DFT results

At the r2SCAN meta-GGA level, NaFeAsO4 (space group Pnma) (remark: not the ground state; doubtful: it includes the strain energy of another functional's geometry) shows an enthalpy of formation of -1.58 eV/atom.
At the DFT (PBE) level, Dy4Mn5Co3 (space group P63/mmc) shows an enthalpy of formation of -0.01 eV/atom.
At the DFT (PBE) level, NaLaSn2O6 (space group P4/mmm) (remark: doubtful: it includes the strain energy of another functional's geometry) shows an enthalpy of formation of -2.07 eV/atom.
According to LAK, NbMoRu6 (space group P4/mmm) (remark: doubtful: it includes the strain energy of another functional's geometry) has an enthalpy of formation of -0.06 eV/atom.
At the PBE+U level, NaZnVF6 (space group P42nm) shows an enthalpy of formation of -2.99 eV/atom.
According to rev-vdW-DF2, AlPN2 (space group Pmma) has an enthalpy of formation of -0.22 eV/atom.
According to r2SCAN meta-GGA, NaLaHf2O6 (space group P4/mmm) has an enthalpy of formation of -3.49 eV/atom.
According to DFT (PBEsol), PbZnSSe (space group R3m) has an enthalpy of formation of -0.47 eV/atom.